## cubic iridium (Ir) in Fm-3m, free-standing (111) slab, 1.11 nm thick,, slab of 5 atomic layers, ordered Cl adlayer (7.8 atoms/nm²) on the top surface, 300 K, transport along [10-1]
RPBE on rescaled r²SCAN geometries results
remark: not checked against measurements; the adsorbed atoms are so close that they probably repel and overlap
ballistic conductance divided by width (Gb/W): 21.3 G₀/nm
Sharvin conductance per unit area: 1.47 ×10¹⁵ S/m²
ballistic conductance per unit area normalised by its bulk value: 0.737
electrical conductivity normalized to the bulk value for the same constant relaxation time: 0.485
ballistic conductance normalised by that of the bare film for the same transport direction: 0.818

## Cu in Fm-3m, free-standing 1.24 nm thick (111) film, 6 atomic layers, with 9 O atoms/nm² adsorbed in an ordered layer on the top face, 300 K, current along [10-1]
PBEsol on rescaled r²SCAN geometries results
remark: not checked against measurements; functionals differ widely on its moments
ballistic conductance divided by width (Gb/W): 11.8 G₀/nm
Sharvin conductance per unit area: 0.738 ×10¹⁵ S/m²
ballistic conductance per unit area normalised by its bulk value: 0.624
electrical conductivity normalized to the bulk value for the same constant relaxation time: 0.414
ballistic conductance normalised by that of the bare film for the same transport direction: 0.606

## cubic cobalt monoaluminide (CoAl) in Pm-3m, free-standing (110) slab, 3.99 nm thick,, at 300 K, for charge transport in the [1-10] direction in a slab of 20 atomic planes
PBEsol results
remark: not checked against measurements
width-normalized ballistic conductance at ΔEF = -0.2 eV: 19.2 G₀/nm
width-normalized ballistic conductance at ΔEF = -0.1 eV: 18.2 G₀/nm
width-normalized ballistic conductance at ΔEF = +0.1 eV: 23.2 G₀/nm
width-normalized ballistic conductance at ΔEF = +0.2 eV: 30.1 G₀/nm

## tetragonal niobium monoarsenide (NbAs) in I4₁md, free-standing (001) slab, 0.59 nm thick,, thickness: 4 atomic layers, termination: asymmetric (Nb on top), top-side adsorbate: ordered Cl at 8.3 atoms/nm², temperature: 300 K, transport axis: in-plane <100> with the lower conductance
RPBE on rescaled r²SCAN geometries results
remark: not checked against measurements
ballistic conductance divided by width (Gb/W): 1.95 G₀/nm
Sharvin conductance per unit area: 0.254 ×10¹⁵ S/m²
ballistic conductance per unit area normalised by its bulk value: 4.75
electrical conductivity normalized to the bulk value for the same constant relaxation time: 2.27
ballistic conductance normalised by that of the bare film for the same transport direction: 0.546